| crystal | case | method | remark | Ge–F bond length of the newly formed bond in the product [Å] |
|---|---|---|---|---|
| H/Si0.5Ge0.5(100)-(2×1) (two H per dimer, one on each atom) | reaction Ge-H* + MoF6 → Ge-F* + MoHF5, 1.22 nm² cell | r²SCAN+rVV10 | one random arrangement of the alloy | 1.76 |